Within HSE06-D3(BJ)//r²SCAN+rVV10, the reaction WF6 → WF5* + F* on amorphous HfO2 with 6.7×10¹⁴ OH/cm² (simulation cell cross-section 1.19 nm²) (remark: r2SCAN+rVV10 missed its lab check on barriers; a higher saddle may lie on the way; includes a rearrangement of the surface; one patch of a glass that a learned potential made; other bonds change too) is found to have an activation energy Ea referenced to the adsorbed state of 0.70 eV.

Within ωB97X-D3(BJ), gaseous Sb(NMe2)3⁺ (doublet, cation of: tris(dimethylamido)antimony) is found to have a shortest Sb–N bond length (central atom to ligand) of 1.959 Å, a center-to-ligand d_max(Sb–N) of 2.248 Å, a smallest nitrogen–antimony–nitrogen angle of 89 ° and a ∠(N–Sb–N)_max of 101 °.

the gas-phase reaction RuO4 + SiH3OH → RuO3(OSiH3)(OH) (second reactant: a molecular model of a lone silanol, in its smallest model; surface modeled: silica) was studied in PW6B95-D3(BJ)//ωB97X-D3(BJ) (remark: not checked against measurements; a species has a lower, rearranged form), where its 298 K reaction enthalpy equals 87.4 kJ mol⁻¹.

Within CCSD(T)//ωB97X-D3(BJ), electron-impact cracking of H3PO3 gas to HOPHO⁺ + OH + 2e⁻ (parent molecule: phosphonic acid) (remark: not checked against measurements) is found to have an Eth (thermochemical, 0 K) of 13.34 eV.

the reaction AlF2* → AlF* + F* on Al-terminated Al3Ta(110) was studied in rev-vdW-DF2 (remark: this method puts whole depositions too far uphill), where its ΔE of reaction with adsorbates at infinite separation equals 0.71 eV.

Within ωB97X-D3(BJ), gaseous InMe(OEt)⁺ (singlet, cation of: ethoxo(methyl)indium) is found to have a Hirshfeld partial charge on indium of 0.96 e, a Hirshfeld (stockholder) charge of the coordinated methyl group of 0.08 e and a Hirshfeld charge on the ethoxy ligand of -0.04 e.

(dimethylamino)trimethylsilane adsorbed on clean Co(0001) (simulation cell cross-section 0.84 nm²) was studied in transition-state theory on rev-vdW-DF2//r²SCAN+rVV10 (remark: this method missed its lab check on desorption), where its Arrhenius activation energy Ea,des for desorption of the intact molecule, T = 250 °C equals 0.77 eV, its log10 of the molecular desorption rate constant in s⁻¹ at 150 °C equals 9.2, its log10 of the molecular desorption rate constant in s⁻¹ at 250 °C equals 11.0, its log10 of the molecular desorption rate constant in s⁻¹ at 350 °C equals 12.2 and its log10 of the molecular desorption rate constant in s⁻¹ at 450 °C equals 13.0.

a single Cu adatom on one layer of pseudomorphic Ru on Cu(111) was studied in r²SCAN+rVV10 (remark: this method missed its lab check on metal adatoms; the adatom is metastable, as it's lower once it enters or rearranges the surface; the adatom is partly embedded, or the surface buckles under it; the slab's magnetism may be an artefact; the added element's arrangement is assumed), where its adsorption energy relative to the free atom (negative = bound) equals -4.713 eV.